First-principles data

r2SCAN on r2SCAN+rVV10 geometries run on a free-standing (010) film of 6 cation layers cut from monoclinic (P21/c) ZrO2, at +3% biaxial strain, bare (remark: not checked against measurements) finished: surface energy (mean of both faces, relative to the equally strained crystal) = 1.69 J/m2, formation energy from unstrained monoclinic (P21/c) bulk = 534.0 meV per cation, bulk energy difference ΔE (equally strained parent crystal minus unstrained monoclinic P21/c) = 34.2 meV per cation, magnitude of the vacuum-level offset between the two faces = 0.00 eV